Simulation summary

Crystal  Symmetry  Functional  Result
tetragonal RhRuCaP$_{2}$  I$\bar{4}$m2, #119  SevenNet-l3i5 (machine-learned potential)  ΔH$_{f}$ -1.0 eV atom⁻¹
GaSi3C3N  Pm  r2SCAN meta-GGA  low-frequency dielectric constant 10